Simulation summary

r²SCAN gives the Σ7 (321)[-111] symmetric tilt grain boundary in rock-salt ZrN a minimum N-N distance of 2.67 angstrom, a min. N-Zr interatomic distance, d_min of 2.14 angstrom and a minimum Zr-Zr distance of 2.77 angstrom.